DFT results

r2SCAN gives the (11-2) face of Ge2Na6S7 in C2/c a surface energy per unit area of 0.3 J/m^2.
r2SCAN gives the (321) face of Pt12Si5 in I4/m (remark: perhaps lowered by a distortion) a surface energy per unit area of 1.4 J/m^2.
r2SCAN predicts that the (110) surface of Ca2FeIrO6 in P21/c (remark: may be polar) has a surface energy per unit area of 1.4 J/m^2.
r²SCAN+U gives the (12-1) surface of SrMgCrF7 in P21/c a surface energy per unit area of 0.6 J/m^2.
r2SCAN gives the (112) surface of NaLa(CO3)2 in Pmc21 a surface energy per unit area of 0.7 J/m^2.
r2SCAN gives the (011) face of VW3 in Immm a surface energy per unit area of 3.8 J/m^2.
r²SCAN+rVV10 predicts that the (010) face of Cu2S3Si in Cmc21 has a surface energy per unit area of 0.6 J/m^2.
r2SCAN predicts that the (221) face of Fe13Si2 in P-1 has a surface energy per unit area of 2.4 J/m^2.
r2SCAN predicts that the (110) face of Al2Ca3O12SiSn2 in I41/acd has a surface energy per unit area of 2.2 J/m^2.
r2SCAN predicts that the (10-10) face of Al6La2Zn3 in P-62m (remark: perhaps lowered by a distortion) has a surface energy per unit area of 1.3 J/m^2.
r2SCAN predicts that the (010) surface of Hf3SnO8 in P1 has a surface energy per unit area of 1.5 J/m^2.
LDA gives the (01-13) surface of Y5N4 in P-3m1 a surface energy per unit area of 1.2 J/m^2.
r2SCAN gives the (3-2-12) face of Ca3N3Sn in R-3 a surface energy per unit area of 0.8 J/m^2.
PBEsol predicts that the (10-11) face of CCr2Ga MAX phase in P63/mmc has a surface energy per unit area of 2.2 J/m^2.
r²SCAN+rVV10 predicts that the (100) face of Br4NaNd in P2/c has a surface energy per unit area of 0.2 J/m^2.
r2SCAN gives the (321) face of Ge3V5 in I4/mcm a surface energy per unit area of 2.0 J/m^2.
r2SCAN predicts that the (100) face of NaS5Ta in P21/c has a surface energy per unit area of 0.1 J/m^2.
r2SCAN gives the (10-10) face of CGeTiV in P63mc a surface energy per unit area of 1.8 J/m^2.
r2SCAN gives the (310) surface of Ca2YIr4Ge4 in I-42m (remark: perhaps lowered by a distortion) a surface energy per unit area of 1.4 J/m^2.
r²SCAN+rVV10 gives the (102) face of F4IRb in I4/mcm a surface energy per unit area of 0.3 J/m^2.
r²SCAN+rVV10 gives the (10-11) face of Pd2Y3 in R-3 a surface energy per unit area of 1.2 J/m^2.
r2SCAN predicts that the (215) face of AlCd4Y5 in P4/mmm has a surface energy per unit area of 1.2 J/m^2.
r2SCAN gives the (023) face of CSiZr3 in Cmcm a surface energy per unit area of 2.1 J/m^2.
r2SCAN predicts that the (11-1) face of Al2BrGaK4O12Si3 in Cc has a surface energy per unit area of 0.9 J/m^2.